Computed values

1. Ti4AuC2As (11-20) (space group P-6m2), film thickness 7.7 Å: r2SCAN+SOC calculated band gap Eg 0.00 eV
2. HfCoSi3 (space group Cmmm), (100) surface, 5.7 Å film: SevenNet-l3i5 (machine-learned potential) γ_surf 1.64 J/m²